## cobalt [#194], freestanding 0.4-nm-thick (0001)-oriented thin film, thickness 2 ML, temperature 300 K, current direction [1-100]
PBEsol results
remark: not checked against measurements
Sharvin conductance per unit width: 6.41 G₀/nm
ballistic conductance normalised to cross-sectional area: 1.25 ×10¹⁵ S/m²
area-normalized ballistic conductance relative to bulk: 1.15
conductivity relative to bulk at the same constant relaxation time: 1.31
percentage of ballistic conductance carried by majority-spin electrons: 44 %

## CoSi2 [Fm-3m], free-standing 0.75 nm thick (110) film, 4 atomic layers, with 5 H atoms/nm² adsorbed in an ordered layer on the top face, 300 K, current along [1-10]
PBEsol on rescaled r2SCAN geometries results
remark: not checked against measurements
ballistic conductance per unit width at E − EF = -0.2 eV: 6.23 G₀/nm
ballistic conductance per unit width at E − EF = -0.1 eV: 6.93 G₀/nm
ballistic conductance per unit width at E − EF = +0.1 eV: 6.09 G₀/nm
ballistic conductance per unit width at E − EF = +0.2 eV: 4.53 G₀/nm

## Rh [Fm-3m], free-standing 3.04 nm thick (100) film, 16 atomic layers, 300 K, current along [011]
PBEsol + non-self-consistent spin-orbit coupling on rescaled r2SCAN geometries results
remark: not checked against measurements
ballistic conductance per unit width at E − EF = -0.2 eV: 65.2 G₀/nm
ballistic conductance per unit width at E − EF = -0.1 eV: 66.2 G₀/nm
ballistic conductance per unit width at E − EF = +0.1 eV: 67.0 G₀/nm
ballistic conductance per unit width at E − EF = +0.2 eV: 68.4 G₀/nm

## copper [#225], freestanding 1.86-nm-thick (111)-oriented thin film, slab of 9 atomic layers, ordered N adlayer (9 atoms/nm²) on the top surface, 300 K, transport along [10-1]
r2SCAN results
remark: not checked against measurements; the adsorbed layer is unstable against desorbing as molecules
Sharvin conductance per unit width: 18.9 G₀/nm
ballistic conductance normalised to cross-sectional area: 0.787 ×10¹⁵ S/m²
area-normalized ballistic conductance relative to bulk: 0.670
conductivity relative to bulk at the same constant relaxation time: 0.477
fraction of the adsorbate-free film's ballistic conductance along the same lattice direction: 0.664

## molybdenum disilicide [#139], freestanding 0.68-nm-thick (110)-oriented thin film, slab of 3 atomic layers, ordered Cl adlayer (5.6 atoms/nm²) on the top surface, 300 K, transport along [1-1-1]
RPBE on rescaled r2SCAN geometries results
remark: not checked against measurements
Sharvin conductance per unit width: 5.65 G₀/nm
ballistic conductance normalised to cross-sectional area: 0.639 ×10¹⁵ S/m²
area-normalized ballistic conductance relative to bulk: 4.40
conductivity relative to bulk at the same constant relaxation time: 2.24
fraction of the adsorbate-free film's ballistic conductance along the same lattice direction: 1.06

## NiSi [Pnma], free-standing 0.77 nm thick (100) film, 12 atomic layers, both faces Si-terminated and cut 0.87 Å above the next Ni layer, with 5.4 Cl atoms/nm² adsorbed in an ordered layer on the top face, 300 K, current along [010]
RPBE on rescaled r2SCAN geometries results
remark: not checked against measurements
ballistic conductance per unit width at E − EF = -0.2 eV: 6.24 G₀/nm
ballistic conductance per unit width at E − EF = -0.1 eV: 5.68 G₀/nm
ballistic conductance per unit width at E − EF = +0.1 eV: 5.55 G₀/nm
ballistic conductance per unit width at E − EF = +0.2 eV: 4.79 G₀/nm

## iridium [#225], freestanding 1.11-nm-thick (111)-oriented thin film, slab of 5 atomic layers, ordered F adlayer (7.8 atoms/nm²) on the top surface, 300 K, transport along [1-21]
PBEsol + non-self-consistent spin-orbit coupling on rescaled r2SCAN geometries results
remark: not checked against measurements
Sharvin conductance per unit width: 21.1 G₀/nm
ballistic conductance normalised to cross-sectional area: 1.48 ×10¹⁵ S/m²
area-normalized ballistic conductance relative to bulk: 0.768
conductivity relative to bulk at the same constant relaxation time: 0.517
fraction of the adsorbate-free film's ballistic conductance along the same lattice direction: 0.859

## titanium nitride [#225], freestanding 0.75-nm-thick (110)-oriented thin film, thickness 5 ML, temperature 300 K, current direction [001]
r2SCAN results
remark: not checked against measurements
ballistic conductance per unit width at E − EF = -0.2 eV: 8.28 G₀/nm
ballistic conductance per unit width at E − EF = -0.1 eV: 7.85 G₀/nm
ballistic conductance per unit width at E − EF = +0.1 eV: 8.32 G₀/nm
ballistic conductance per unit width at E − EF = +0.2 eV: 10.1 G₀/nm

## titanium disilicide [#70], freestanding 0.64-nm-thick (001)-oriented thin film, axes chosen so that a < b < c, 3-atomic-layer slab, ordered fluorine overlayer on the upper surface, coverage 5.1 atoms nm⁻², 300 K, current in the [1-10] direction
r2SCAN results
remark: not checked against measurements; magnetic here, unlike the bulk, perhaps spuriously; functionals differ widely on its moments
Sharvin conductance per unit width: 3.00 G₀/nm
ballistic conductance normalised to cross-sectional area: 0.363 ×10¹⁵ S/m²
area-normalized ballistic conductance relative to bulk: 0.584
conductivity relative to bulk at the same constant relaxation time: 0.254
percentage of ballistic conductance carried by majority-spin electrons: 44 %
fraction of the adsorbate-free film's ballistic conductance along the same lattice direction: 0.732

## rhodium aluminide [#221], freestanding 1.12-nm-thick (111)-oriented thin film, 13-atomic-layer slab, Al termination on both surfaces, 300 K, current ∥ [1-21]
r2SCAN results
remark: not checked against measurements
ballistic conductance per unit width at E − EF = -0.2 eV: 8.69 G₀/nm
ballistic conductance per unit width at E − EF = -0.1 eV: 8.54 G₀/nm
ballistic conductance per unit width at E − EF = +0.1 eV: 7.82 G₀/nm
ballistic conductance per unit width at E − EF = +0.2 eV: 5.89 G₀/nm

## tantalum arsenide [#109], freestanding 0.67-nm-thick (112)-oriented thin film, thickness: 6 atomic layers, surfaces: nonequivalent, top termination: Ta, temperature: 300 K, current direction: [11-1]
PBEsol on rescaled r2SCAN geometries results
remark: not checked against measurements; functionals differ widely on its moments; very sensitive to the Fermi level
Sharvin conductance per unit width: 2.02 G₀/nm
ballistic conductance normalised to cross-sectional area: 0.233 ×10¹⁵ S/m²
area-normalized ballistic conductance relative to bulk: 9.35
conductivity relative to bulk at the same constant relaxation time: 4.84

## IrAl [#221], freestanding 0.85-nm-thick (110)-oriented thin film, thickness 4 ML, temperature 300 K, current direction [001]
PBEsol + non-self-consistent spin-orbit coupling on rescaled r2SCAN geometries results
remark: not checked against measurements
ballistic conductance per unit width at E − EF = -0.2 eV: 10.3 G₀/nm
ballistic conductance per unit width at E − EF = -0.1 eV: 9.57 G₀/nm
ballistic conductance per unit width at E − EF = +0.1 eV: 8.53 G₀/nm
ballistic conductance per unit width at E − EF = +0.2 eV: 8.09 G₀/nm

## Mo3Al [#223], freestanding 0.93-nm-thick (100)-oriented thin film, 7 atomic planes, Al/Mo termination top and bottom, 300 K, I ∥ less conductive in-plane <100> axis
PBEsol on rescaled r2SCAN geometries results
remark: not checked against measurements
Sharvin conductance per unit width: 7.51 G₀/nm
ballistic conductance normalised to cross-sectional area: 0.631 ×10¹⁵ S/m²
area-normalized ballistic conductance relative to bulk: 1.13
conductivity relative to bulk at the same constant relaxation time: 0.874

## Ru [P63/mmc], free-standing 2.99 nm thick (0001) film, 14 atomic layers, 300 K, current along [1-100]
r2SCAN results
remark: not checked against measurements
ballistic conductance per unit width at E − EF = -0.2 eV: 55.0 G₀/nm
ballistic conductance per unit width at E − EF = -0.1 eV: 55.0 G₀/nm
ballistic conductance per unit width at E − EF = +0.1 eV: 57.4 G₀/nm
ballistic conductance per unit width at E − EF = +0.2 eV: 56.9 G₀/nm

## ruthenium aluminide [#221], freestanding 0.75-nm-thick (100)-oriented thin film, 5-atomic-layer slab, Al termination on both surfaces, ordered H overlayer adsorbed on the upper one at a coverage of 5.6 atoms/nm², 300 K, current ∥ [010]
PBEsol on rescaled r2SCAN geometries results
remark: not checked against measurements
Sharvin conductance per unit width: 4.91 G₀/nm
ballistic conductance normalised to cross-sectional area: 0.511 ×10¹⁵ S/m²
area-normalized ballistic conductance relative to bulk: 0.399
conductivity relative to bulk at the same constant relaxation time: 0.376
fraction of the adsorbate-free film's ballistic conductance along the same lattice direction: 1.00

## molybdenum [#229], freestanding 0.73-nm-thick (111)-oriented thin film, thickness 8 ML, temperature 300 K, current direction [10-1]
r2SCAN results
remark: not checked against measurements
Sharvin conductance per unit width: 7.22 G₀/nm
ballistic conductance normalised to cross-sectional area: 0.768 ×10¹⁵ S/m²
area-normalized ballistic conductance relative to bulk: 0.668
conductivity relative to bulk at the same constant relaxation time: 0.260

## nickel disilicide [#225], freestanding 1.14-nm-thick (110)-oriented thin film, thickness 6 ML, temperature 300 K, current direction [001]
RPBE on rescaled r2SCAN geometries results
remark: not checked against measurements
ballistic conductance per unit width at E − EF = -0.2 eV: 6.88 G₀/nm
ballistic conductance per unit width at E − EF = -0.1 eV: 6.96 G₀/nm
ballistic conductance per unit width at E − EF = +0.1 eV: 7.94 G₀/nm
ballistic conductance per unit width at E − EF = +0.2 eV: 8.12 G₀/nm

## ruthenium monosilicide [#221], freestanding 1.77-nm-thick (111)-oriented thin film, 21-atomic-layer slab, Si termination on both surfaces, 300 K, current ∥ [1-21]
RPBE on rescaled r2SCAN geometries results
remark: not checked against measurements
ballistic conductance per unit width at E − EF = -0.2 eV: 12.3 G₀/nm
ballistic conductance per unit width at E − EF = -0.1 eV: 11.4 G₀/nm
ballistic conductance per unit width at E − EF = +0.1 eV: 9.76 G₀/nm
ballistic conductance per unit width at E − EF = +0.2 eV: 8.02 G₀/nm

## scandium trialuminide [#221], freestanding 0.71-nm-thick (111)-oriented thin film, slab of 3 atomic layers, ordered H adlayer (3.5 atoms/nm²) on the top surface, 300 K, transport along [1-21]
RPBE on rescaled r2SCAN geometries results
remark: not checked against measurements
Sharvin conductance per unit width: 3.30 G₀/nm
ballistic conductance normalised to cross-sectional area: 0.357 ×10¹⁵ S/m²
area-normalized ballistic conductance relative to bulk: 0.642
conductivity relative to bulk at the same constant relaxation time: 0.352
fraction of the adsorbate-free film's ballistic conductance along the same lattice direction: 1.02

## nickel monoaluminide [#221], freestanding 0.61-nm-thick (110)-oriented thin film, slab of 3 atomic layers, ordered O adlayer (8.6 atoms/nm²) on the top surface, 300 K, transport along [1-10]
r2SCAN results
remark: not checked against measurements
ballistic conductance per unit width at E − EF = -0.2 eV: 2.46 G₀/nm
ballistic conductance per unit width at E − EF = -0.1 eV: 2.67 G₀/nm
ballistic conductance per unit width at E − EF = +0.1 eV: 3.23 G₀/nm
ballistic conductance per unit width at E − EF = +0.2 eV: 2.73 G₀/nm

## platinum [#225], freestanding 1.76-nm-thick (100)-oriented thin film, thickness 9 ML, temperature 300 K, current direction [011]
r2SCAN on rescaled PBEsol geometries results
remark: not checked against measurements
Sharvin conductance per unit width: 36.6 G₀/nm
ballistic conductance normalised to cross-sectional area: 1.60 ×10¹⁵ S/m²
area-normalized ballistic conductance relative to bulk: 0.786
conductivity relative to bulk at the same constant relaxation time: 0.564

## MoP [P-6m2], free-standing 0.65 nm thick (11-20) film, 4 atomic layers, 300 K, current along [0001]
PBEsol on rescaled r2SCAN geometries results
remark: not checked against measurements
Sharvin conductance per unit width: 5.63 G₀/nm
ballistic conductance normalised to cross-sectional area: 0.679 ×10¹⁵ S/m²
area-normalized ballistic conductance relative to bulk: 0.895
conductivity relative to bulk at the same constant relaxation time: 0.435

## CoSi [P213], free-standing 1.31 nm thick (100) film, 24 atomic layers, both faces Co/Si-terminated and cut 0.87 Å above the next Co/Si layer, 300 K, current along the more conductive in-plane <100> axis
r2SCAN results
remark: not checked against measurements; magnetic here, unlike the bulk, perhaps spuriously; functionals differ widely on its moments
ballistic conductance per unit width at E − EF = -0.2 eV: 4.12 G₀/nm
ballistic conductance per unit width at E − EF = -0.1 eV: 3.42 G₀/nm
ballistic conductance per unit width at E − EF = +0.1 eV: 4.11 G₀/nm
ballistic conductance per unit width at E − EF = +0.2 eV: 3.62 G₀/nm

## Ag [Fm-3m], free-standing 0.73 nm thick (110) film, 5 atomic layers, 300 K, current along [1-10]
RPBE on rescaled r2SCAN geometries results
remark: not checked against measurements
ballistic conductance per unit width at E − EF = -0.2 eV: 8.32 G₀/nm
ballistic conductance per unit width at E − EF = -0.1 eV: 8.48 G₀/nm
ballistic conductance per unit width at E − EF = +0.1 eV: 8.74 G₀/nm
ballistic conductance per unit width at E − EF = +0.2 eV: 8.90 G₀/nm

## Ta [Im-3m], free-standing 1.16 nm thick (100) film, 7 atomic layers, 300 K, current along [011]
RPBE on rescaled r2SCAN geometries results
remark: not checked against measurements
Sharvin conductance per unit width: 14.8 G₀/nm
ballistic conductance normalised to cross-sectional area: 0.984 ×10¹⁵ S/m²
area-normalized ballistic conductance relative to bulk: 0.584
conductivity relative to bulk at the same constant relaxation time: 0.466

## dinickel silicide [#62], freestanding 0.18-nm-thick (010)-oriented thin film, 1-atomic-layer slab, [100] transport direction, 300 K
r2SCAN results
remark: not checked against measurements; magnetic here, unlike the bulk, perhaps spuriously
Sharvin conductance per unit width: 2.82 G₀/nm
ballistic conductance normalised to cross-sectional area: 1.18 ×10¹⁵ S/m²
area-normalized ballistic conductance relative to bulk: 1.74
conductivity relative to bulk at the same constant relaxation time: 2.75
percentage of ballistic conductance carried by majority-spin electrons: 64 %

## tungsten disilicide [#139], freestanding 1.36-nm-thick (110)-oriented thin film, thickness 6 ML, temperature 300 K, current direction [1-1-1]
PBEsol on rescaled r2SCAN geometries results
remark: not checked against measurements
ballistic conductance per unit width at E − EF = -0.2 eV: 8.79 G₀/nm
ballistic conductance per unit width at E − EF = -0.1 eV: 8.65 G₀/nm
ballistic conductance per unit width at E − EF = +0.1 eV: 6.62 G₀/nm
ballistic conductance per unit width at E − EF = +0.2 eV: 6.22 G₀/nm

## titanium trialuminide [#139], freestanding 0.79-nm-thick (101)-oriented thin film, D022 structure, 9 atomic layers, both faces Al-terminated and cut 0.87 Å above the next Al layer, 300 K, current along [010]
r2SCAN results
remark: not checked against measurements
ballistic conductance per unit width at E − EF = -0.2 eV: 5.90 G₀/nm
ballistic conductance per unit width at E − EF = -0.1 eV: 4.95 G₀/nm
ballistic conductance per unit width at E − EF = +0.1 eV: 3.84 G₀/nm
ballistic conductance per unit width at E − EF = +0.2 eV: 3.03 G₀/nm

## Os [P63/mmc], free-standing 0.43 nm thick (0001) film, 2 atomic layers, 300 K, current along [1-100]
r2SCAN results
remark: not checked against measurements
Sharvin conductance per unit width: 9.24 G₀/nm
ballistic conductance normalised to cross-sectional area: 1.66 ×10¹⁵ S/m²
area-normalized ballistic conductance relative to bulk: 1.47
conductivity relative to bulk at the same constant relaxation time: 1.08

## cobalt aluminide [#221], freestanding 1.2-nm-thick (110)-oriented thin film, slab of 6 atomic layers, ordered H adlayer (8.9 atoms/nm²) on the top surface, 300 K, transport along [1-10]
r2SCAN on rescaled PBEsol geometries results
remark: not checked against measurements
Sharvin conductance per unit width: 6.37 G₀/nm
ballistic conductance normalised to cross-sectional area: 0.412 ×10¹⁵ S/m²
area-normalized ballistic conductance relative to bulk: 1.09
conductivity relative to bulk at the same constant relaxation time: 0.795
fraction of the adsorbate-free film's ballistic conductance along the same lattice direction: 0.971

## TiAl [P4/mmm], free-standing 3.05 nm thick (001) film, indices of the four-atom cell, 15 atomic layers, both faces Al-terminated, 300 K, current along [1-10]
r2SCAN results
remark: not checked against measurements
ballistic conductance per unit width at E − EF = -0.2 eV: 30.7 G₀/nm
ballistic conductance per unit width at E − EF = -0.1 eV: 29.3 G₀/nm
ballistic conductance per unit width at E − EF = +0.1 eV: 25.8 G₀/nm
ballistic conductance per unit width at E − EF = +0.2 eV: 24.0 G₀/nm

## niobium arsenide [#109], freestanding 1.18-nm-thick (001)-oriented thin film, asymmetric slab of 8 atomic layers, ordered O adlayer (8.3 atoms/nm²) on the Nb-terminated top surface, 300 K, transport along the lower-conductivity in-plane <100> direction
RPBE on rescaled r2SCAN geometries results
remark: not checked against measurements
Sharvin conductance per unit width: 4.69 G₀/nm
ballistic conductance normalised to cross-sectional area: 0.306 ×10¹⁵ S/m²
area-normalized ballistic conductance relative to bulk: 5.72
conductivity relative to bulk at the same constant relaxation time: 5.02
fraction of the adsorbate-free film's ballistic conductance along the same lattice direction: 0.984